| compound | space group | theory | result |
|---|---|---|---|
| TaNiIrGa | I-4m2, No. 119 | r2SCAN | stiffness coefficient c11 291 GPa; stiffness coefficient c12 186 GPa; stiffness coefficient c13 211 GPa; stiffness coefficient c33 336 GPa; stiffness coefficient c44 110 GPa; stiffness coefficient c66 84.9 GPa |
| Mg3NiPd2Ga3 | P-62m, No. 189 | r2SCAN | electric field gradient Vzz at Ga -4.38 ×10²¹ V/m²; electric field gradient asymmetry η at the gallium nucleus 0.43; absolute value of eQV_zz/h at the gallium nucleus 18.1 MHz; frequency of the uppermost Ga NQR line 9.33 MHz |